First-principles data

DFT-r2SCAN run on scandium phosphide (ScP) (P-6m2), ε_[11-20] = +1.5%, uniaxial finished: lattice constant c = 3.335 Å, density = 3.185 g/cm³, mean distance to the nearest neighbour = 2.703 Å, shortest distance from P to its first shell of neighbours = 2.703 Å, longest distance from P to its first shell of neighbours = 2.715 Å, mean transverse strain = -0.339 %; vs expt.: unstrained ScP (Fm-3m): density = 3.364 g/cm³ (X-ray)
DD-r2SCANH run on C4H6N2Te2Ge (Pmmn) finished: calculated band gap = 5.26 eV
DFT-PBEsol run on Mn3Pt2PdNi2 (Pmmm) finished: net magnetic moment = 1.58 μB/atom
WC+SOC run on beta-nickel diarsenide finished: density of states within about 0.2 eV of the Fermi level = 0.413 states/eV per atom
DFT-PBEsol run on disodium cyanamide (Na2CN2) (C2/m), (001)-plane biaxial strain: -1% finished: hole mass (harmonic mean over directions) = 2.250 m_e, energy relative to the unstrained cell = 0.793 meV/atom, mean in-plane stress, positive in tension = -0.894 GPa
PET-OMat-S (machine-learned potential) run on Fe3Co4Ge (P4/mmm) finished: formation energy = -0.11 eV/atom
DFT-PBEsol run on Sn2TiGe3Se12 (P1), on the lattice of Sn2SiGe3Se12 finished: calculated smallest direct gap = 0.839 eV
DFT (LDA) run on CaPb2S3 (I4/mmm) finished: volume = 24.0 Å³/atom